DFT results

interstitial boron at the (211) twin boundary in C11b MoSi$_2$ (one solute atom per 0.85 nm²) was studied in GGA-PBEsol (remark: not checked against measurements), where its Rice-Wang change in work of separation per solute atom, solute at its most stable site on either fracture surface (negative if embrittling) equals -0.95 eV.
Within r²SCAN, Si$_2$W (space group I4/mmm) (C11b structure, under a constant hydrostatic tension of 2 GPa, in tension along [001], other stresses relaxed, stress and strain counted from the hydrostatic state) (remark: not checked against measurements; approximate; only a few wavevectors were tested) is found to have a true stress at the onset of the first instability (soft phonon mode) of 31.9 GPa and a tensile engineering strain at first instability of 9.4 %.
A surface Zr atom (bonded to 5 O, and to F of the adsorbate; 1.0 Å below the adsorbate-free surface's top heavy atom) beside reacted NF3 (split into NO (with O from the slab, with no bond to the surface) and 3 × F (on Zr)) on bare, unpassivated (-111) surface of the monoclinic polymorph of ZrO$_2$ (coverage 0.75 per nm²) was studied in PBEsol ΔSCF on r2SCAN+rVV10 geometries (remark: its lab check passed, but had no case like this; its calibration, in a metal, may not carry over; other products may be lower; less sure for a transition metal in a compound), where its binding energy E$_b$ of the zirconium 3d5/2 level with respect to the vacuum level of the surface without adsorbates (calibrated to one measured line) equals 186.79 eV.
monoclinic Hf$_{0.5}$Zr$_{0.5}$O$_2$, space group P21/c, doped with scandium (6.25% of cation sites) and containing 1.56% compensating oxygen vacancies (clamped to the polar phase's (001) plane at -2% biaxial strain, in its own lowest orientation, one quasi-random Hf15Zr15Sc2O63 cell) was studied in r2SCAN+rVV10 (remark: not checked against measurements), where its calculated band gap (counting any defect levels) equals 4.03 eV.
Within r²SCAN, the 12 O atoms (those within 4 Å of the defect) at an O vacancy holding one H (charge +1; as H on metal; the missing O was bonded to 3 In and 1 Zn; nearest metals Zn at 1.8 Å, In at 2.2 Å, In at 2.4 Å, In at 2.6 Å and In at 3.2 Å) in amorphous In-Ga-Zn oxide (In:Ga:Zn = 2:1:2) (remark: not checked against measurements; a learned potential made the glass; without the cell's charged background, about 0.2 eV higher per unit of positive charge) is found to have an average initial-state O 1s core-level binding energy shift relative to the same atoms in the defect-free structure of 0.09 eV.
Within DD-PBE0, interstitial H in amorphous In-Ga-Zn oxide (In:Ga:Zn = 5:1:6) (mean over sites) (remark: a learned potential made the glass; not checked against measurements) is found to have a (+1/-1) CTL below the CBM (hydridic H only at charge -1) of -0.74 eV.
CaPdPb (space group Pnma) (r2SCAN structure, axes b < a < c) was studied in HSE06 + Boltzmann transport with a constant mean free path (remark: not checked against measurements), where its [ρ(B) − ρ(0)]/ρ(0) (orbital, B ⊥ J, mean of three axes, Bλ = 100 T nm) equals 2.2 %, its [ρ(B) − ρ(0)]/ρ(0) (orbital, B ⊥ J, mean of three axes, Bλ = 1000 T nm) equals 45 %, its ordinary (orbital) longitudinal magnetoresistance averaged over three axes at a field–mean-free-path product of 100 T nm equals 0.72 % and its ordinary (orbital) longitudinal magnetoresistance averaged over three axes at a field–mean-free-path product of 1000 T nm equals 14 %.
Within HSE06 on r2SCAN+rVV10 geometries, Ti:HfO$_2$ in the antipolar Pbca phase, 9.38 cation% Ti (stress-free, one quasi-random Hf29Ti3O64 cell) (remark: not checked against measurements) is found to have a total energy relative to the ferroelectric orthorhombic phase (Pca21) of -5.2 meV per formula unit.
gaseous GeF(NH2) (name: amidofluorogermanium) was studied in ωB97X-D3(BJ), where its d(Ge–F) equals 1.772 Å, its d(Ge–N) equals 1.809 Å and its angle subtended at Ge by F and N equals 95 deg.
Cl on N's site in wurtzite AlN (space group P63mc) (charge -1, spin 1/2, about Cs symmetry, nucleus: Al with 3 N at 1.89 to 1.99 Å and 1 Cl at 2.31 Å, with the most spin) was studied in HSE, where its ²⁷Al nuclear quadrupole coupling constant (NQCC) equals 6.25 MHz, its quadrupolar asymmetry parameter η$_Q$ equals 0.82, its ∫(ρ↑ − ρ↓) dV over the atom's Voronoi cell equals 0.235 electrons, its s-projected spin magnetization within the atom's PAW sphere equals 0.008 electrons, its net p-electron spin within the atom's projector augmented-wave sphere equals 0.041 electrons and its N$_d$↑ − N$_d$↓ in the atom's PAW sphere equals 0.022 electrons.
Within rev-vdW-DF2, adsorbed CH$_3$CH$_2$CH$_2$C on Al/Ir-terminated IrAl(110) is found to have a smallest bond length between C of the adsorbate and Ir of the surface of 1.98 Å and a largest C-C bond length inside the adsorbate of 1.54 Å.
The reaction 1/2 S2(g) → S(surface) on initially clean Mo(100) after adsorption of 10.1 S atoms per nm² (0.79 nm² cell) was studied in r2SCAN+rVV10 (remark: this method missed its lab check; r2SCAN+rVV10's magnetism here may be an artefact), where its average reaction energy from zero to this coverage equals -3.74 eV and its coverage-averaged reaction energy, 7.6 nm⁻² → this coverage equals -3.23 eV.
A Zn atom (neighbours O at 1.93, 1.97 and 2.03 Å; nearest metal Zn at 2.89 Å; 1.68 Å from the defect) with the most spin in its sphere at an O vacancy (charge +1; the missing O was bonded to 1 In and 3 Zn; nearest metals Zn at 1.7 Å, Zn at 1.9 Å, In at 2.1 Å, Zn at 2.5 Å and Ga at 3.6 Å) in non-crystalline In–Ga–Zn oxide with [In]:[Ga]:[Zn] = 1:1:4 was studied in r²SCAN (remark: not checked against measurements; a learned potential made the glass; it may ionize in a larger cell; the isotropic part lacks core polarization; this form is never the stable one in HSE06), where its Fermi contact term a$_{iso}$ for ⁶⁷Zn equals 233 MHz, its smallest-magnitude principal component of the zinc-67 hyperfine interaction equals 223 MHz, its principal value of A(⁶⁷Zn) with the second-largest magnitude equals 229 MHz and its zinc-67 principal hyperfine parameter A of largest magnitude equals 248 MHz.
Within r²SCAN, the Σ21 (111) twist grain boundary in diamond-cubic Si (remark: not checked against measurements) is found to have a work of separation W$_{sep}$ to relaxed, clean crystal surfaces of 2.50 J m⁻² and a bulk cleavage energy on the grain boundary planes of 3.11 J m⁻².
The initial uptake of MoCl5 after the inhibitor ethanol (100 Pa; a layer with a one-molecule gap in each cell wherever it stays) on clean Mo(110) versus β-Si$_3$N$_4$(0001) with surface densities of 6.0 nm⁻² OH and 6.0 nm⁻² NH (precursor at 10 Pa) was studied in transition-state theory on r2SCAN+rVV10 (no better than guessing on published processes) (remark: this method missed its lab check on sticking probabilities; first steps on ideal surfaces, not a film's selectivity; the limits are for a further step that takes 1 s or no time; the slab has a lower form; this approach missed its lab check on selectivity; uptake on Mo(110) is rough; uptake on hydroxylated Si3N4 may be too high), where its lower-bound log₁₀ uptake-rate ratio, Mo(110)/hydroxylated Si$_3$N$_4$, at 250 °C equals 0.0 and its upper limit of log10(uptake rate on Mo(110) / uptake rate on hydroxylated Si$_3$N$_4$) at 250 °C equals 4.8.
Within PW6B95-D3(BJ)//ωB97X-D3(BJ), the reactant complex of the gas-phase reaction Al(CH3CH(CH3)O)(CH3)2 + SiH(OSiH3)3 → Al(Si(OSiH3)3)(CH3CH(CH3)O)(CH3) + CH4 (singlet; second reactant: a molecular model of a hydride; surface modeled: silica) (remark: not checked against measurements) is found to have a relative enthalpy at 298 K (vs. separated reactants) of -100.3 kJ/mol.
The point defect Ba$_\text{In}$ in bixbyite In$_2$O$_3$ (space group Ia-3) (on the 8a site with 6 O neighbours at a mean 2.18 Å) was studied in DD-RSH-CAM (remark: a lower state may be missing; a further charge may be stable; this method missed its lab check), where its highest stable defect charge state equals 3 e and its lowest stable charge state equals -1 e.
Within r²SCAN, a Zn atom (bonded to 4 O and 1 H; to 4 O without the defect; 1.74 Å from the defect) at an O vacancy holding one H (charge -1; as H on metal; the missing O was bonded to 1 In and 3 Zn; nearest metals Zn at 1.8 Å, Zn at 2.1 Å, In at 2.2 Å, Zn at 2.4 Å and Zn at 3.3 Å) in amorphous In-Zn oxide (In:Zn = 1:1) (remark: not checked against measurements; a learned potential made the glass; it may ionize in a larger cell; metals trap two of the electrons, and in HSE06 such forms are almost never as stable as charge +1; without the cell's charged background, about 0.2 eV higher per unit of positive charge; with the core hole its sign may differ) is found to have an initial-state chemical shift of the Zn 1s binding energy from its mean in the defect-free film of 0.48 eV and an initial-state contribution to the Zn 1s binding energy shift, referenced to the same atom with no defect present of 0.59 eV.
a ferroelectric Pca2_1 Hf$_{0.5}$Zr$_{0.5}$O$_2$(001) film sandwiched between Zr(0001) electrodes under short-circuit conditions (8 cation planes thick, ordered alloy, hcp Zr strained to fit the film, abrupt single-domain model, polarization counted from cubic fluorite) was studied in PBEsol with a finer k-mesh on r2SCAN+rVV10 geometries (remark: the same calculation in HSE06 missed its lab check; the electrode is strained by up to 6.6%; an electrode reconstructed), where its n-type SBH (polarization away from the interface) equals 0.72 eV, its electron barrier Φ$_e$ at the interface with positive bound polarization charge equals 1.16 eV, its p-type Schottky barrier with polarisation pointing away from the interface equals 3.32 eV and its Φ$_p$ (P pointing toward the interface) equals 2.88 eV.
gaseous FeCl2(CO)2 (name: dicarbonyldichloroiron) was studied in B2GP-PLYP-D3(BJ)//ωB97X-D3(BJ) (remark: not checked against measurements), where its ionisation energy (vertical) equals 9.23 eV.
CH$_3$CH(ads) → CH$_3$(ads) + CH(ads) on Pt(111) was studied in harmonic transition-state theory on r2SCAN+rVV10//rev-vdW-DF2 (remark: the same calculation in rev-vdW-DF2 missed its lab check on barriers), where its log10 of the forward rate coefficient in s⁻¹ at 200 °C equals 1.4, its log10 of the forward rate coefficient in s⁻¹ at 300 °C equals 3.4, its log10 of the forward rate coefficient in s⁻¹ at 400 °C equals 4.9 and its log10 of the reverse rate constant in s⁻¹ at 300 °C, per site at unit coverages equals -2.2.
Al$_{0.67}$Sc$_{0.33}$N (wurtzite), Ca content 2.08% and Si content 2.08% of cation sites (stress-free, one quasi-random Al30Sc16SiCaN48 cell, single domain) was studied in r²SCAN (remark: not checked against measurements), where its stiffness tensor element c$_{11}$ equals 303 GPa, its stiffness tensor element c$_{12}$ equals 143 GPa, its stiffness tensor element c$_{13}$ equals 130 GPa, its stiffness tensor element c$_{33}$ equals 210 GPa and its stiffness tensor element c$_{44}$ equals 99 GPa.
Within RPBE, the point defect Ag$_\text{Al}$ in Al (space group Fm-3m) (remark: the same calculation in PBEsol missed its lab check) is found to have a triply degenerate eigenvalue of the elastic dipole tensor (> 0 for dilatation of the crystal) of 0.7 eV.
the dissociation of ZnHF into ZnF and H in the gas phase was studied in B2GP-PLYP-D3(BJ)//ωB97X-D3(BJ) (remark: not checked against measurements), where its BDE(0 K) equals 3.35 eV.
Within r2SCAN+rVV10, the etch step (*Ge)2SiF2 + H(g) → (*Ge)SiHF2 + *Ge• (H• breaking the Si-Ge back bond, from the Si side; once the site has reacted with 1 F2) on Si$_{0.5}$Ge$_{0.5}$(100) 2×1 with a single F bonded to each dimer atom (at a site where one Si atom starts bonded to F at 1.58, F at 1.59, Ge at 2.37, Ge at 2.37 Å, 1.22 nm² cell) (remark: its electronic state is in doubt; one random arrangement of the alloy) is found to have a bond length of the newly formed Si–H bond in the product state of 1.47 Å.
Within HSE06 (relaxed in HSE06) + transition-state theory with r2SCAN prefactors, an O vacancy in amorphous In-Ga-Zn oxide (In:Ga:Zn = 3:1:2) (168-atom sample no. 7) (remark: a learned potential made the glass; not checked against measurements) is found to have an activation energy of diffusion for the defect in the +2 charge state, 100–400 °C of 1.64 eV and an Arrhenius pre-exponential of the diffusivity as log10(D$_0$ in cm²/s), q = +2, T = 100–400 °C of -1.4.
Within r2SCAN+rVV10, SiPh(OMe)3 adsorbed on hydroxylated anatase TiO2(001), with 4.7 terminal OH per nm² (coverage 0.39 per nm², intact) (remark: the real surface's reconstruction is left out) is found to have a deformation energy of the substrate of 1.53 eV, an E(adsorbate in adsorbed geometry) − E(relaxed free adsorbate) of 3.03 eV, an adsorbate-slab interaction energy, excluding deformation energies of -6.14 eV and a dispersion component of the adsorption energy from the nonlocal correlation functional of -0.83 eV.
A full inhibitor layer of 1,3-dimethylimidazol-2-ylidene (bound by IMe → IMe*) on amorphous Al$_2$O$_3$ with 7.2 OH per 100 Å² of surface (1.11 nm² cell, 0.9 molecules per nm²) was studied in r2SCAN+rVV10 (remark: one more molecule would fit; one patch of a glass that a learned potential made; the slab has a lower form), where its slab E$_{HOMO}$ (vacuum level = 0) equals -5.45 eV and its vacuum-referenced conduction band minimum (CBM) of the slab equals -0.83 eV.
A Zn atom (bonded to 4 O; 3.48 Å from the defect) at an O vacancy holding one H (charge -1; as H on metal; the missing O was bonded to 1 In and 3 Zn; nearest metals In at 1.4 Å, Zn at 1.8 Å, Zn at 2.1 Å, Zn at 2.7 Å and Zn at 3.3 Å) in amorphous ternary oxide containing indium and zinc in a mole ratio of 1 to 3 was studied in r²SCAN (remark: such values missed their lab check; a learned potential made the glass; it may ionize in a larger cell; metals trap two of the electrons, and in HSE06 such forms are almost never as stable as charge +1; the sign means little, as η is near 1), where its nuclear quadrupole coupling constant C_Q of ⁶⁷Zn equals -27.7 MHz and its η$_Q$ equals 0.91.
the aqueous reaction in which ethaneperoxoic acid oxidizes Si(OH)F$_2$-H at its Si–H bond (3 further explicit waters, etchant at 1 mol/L, an alternative to the lowest path found, multistep oxidation) was studied in DLPNO-CCSD(T)/CBS//B3LYP-D4 plus ωB97M-V/SMD solvation (remark: this method missed its lab check), where its activation free energy at 25 °C (largest rise from the reactants or any earlier minimum) equals 79.6 kJ/mol.
Within ωB97M-V/SMD//B3LYP-D4, the aqueous cleavage of the Si-Sn bond of Si(OH)3-SnH3 (a cluster model of SiGeSn) by OH⁻ (3 further explicit waters, etchant at 1 mol/L, associative path) (remark: this method missed its lab check; the change with temperature is unreliable) is found to have an activation free energy at 80 °C (largest rise from the reactants or any earlier minimum) of 50.7 kJ/mol and a log₁₀(k$_{TST}$/s⁻¹) per bond (80 °C, [etchant] = 1 M) of 5.4.
Within r2SCAN+rVV10, polar orthorhombic (Pca21) ZrO2 with Si on 6.25% of the cation sites ((111) film at -2% biaxial strain, one quasi-random Zr30Si2O64 cell, lowest unconstrained path found for polarization reversal in 32 formula units) (remark: the polar phase is strongly distorted) is found to have a transition-state cell volume normalised by the number of cation sites of 32.96 Å^3 and a calculated band gap (at the transition state) of 4.21 eV.